Calculated properties

Within r2SCAN+rVV10, Cu2ZnSiS4 (Pmn21) is found to have a net magnetization of 0.00 Bohr magnetons per atom.
Mn3Co2 (R-3m) was studied in DFT-r2SCAN, where its net magnetization equals 0.00 Bohr magnetons per atom.
Within DFT-r2SCAN, Y4GeS3 (R-3m) is found to have a net magnetization of 0.00 Bohr magnetons per atom.
Within DFT-r2SCAN, Ba2Sc2O5 (Pbam) is found to have a net magnetization of 0.00 Bohr magnetons per atom.
Cr8O21 (P-1) was studied in r2SCAN+U, where its net magnetization equals 0.00 Bohr magnetons per atom.
Within r2SCAN+U, La3Mo14O30 (P1) is found to have a net magnetization of 0.00 Bohr magnetons per atom.
cubic BaF2 was studied in DFT-r2SCAN, where its net magnetization equals 0.00 Bohr magnetons per atom.
Within DFT-HSE06, AuInSe2 (Fdd2) is found to have a net magnetization of 0.00 Bohr magnetons per atom.